DFT results

r2SCAN predicts that Ag₄Cd₂SiGeS₄Se₄ (space group No. 38) has a ΔE_mix vs. Fmm2 Ag₂CdSiS₂Se₂ and Fmm2 Ag₂CdGeS₂Se₂ of 0.673 meV/atom.